Simulation summary

[RPBE on rescaled rev-vdW-DF2 geometries] Zn in place of one Mo atom 4.6 Å below the Si-terminated hexagonal MoSi2(10-11) surface (remark: the same calculation in rev-vdW-DF2 missed its lab check on pure metals): formation energy of substitutional Zn on the Mo site (referenced to the elemental solids) = 3.33 eV
[BEEF-vdW on rescaled rev-vdW-DF2 geometries] magnesium substituting for a single nickel atom 3.8 Å beneath the nickel-terminated (100) surface of delta-Ni2Si, b < a < c setting (remark: the same calculation in rev-vdW-DF2 missed its lab check on pure metals; the clean slab may be magnetic): substitution energy of Mg for Ni relative to solid Mg and ferromagnetic bulk Ni = 1.49 eV
[BEEF-vdW on rescaled rev-vdW-DF2 geometries] Ni_W in W(100) (site depth 4.6 Å) (remark: the same calculation in rev-vdW-DF2 missed its lab check on pure metals): substitution energy E_sub (Ni from FM bulk Ni, W to bulk W) = 1.17 eV
[BEEF-vdW on rescaled rev-vdW-DF2 geometries] one As atom replacing one Si atom 1.5 Å under the Si-terminated (011) face of IrSi, b < a < c setting (remark: the same calculation in rev-vdW-DF2 missed its lab check on pure metals): substitutional impurity formation energy (μ_As set by gaseous AsH3 minus 3/2 H2, μ_Si by bulk solid Si) = 0.26 eV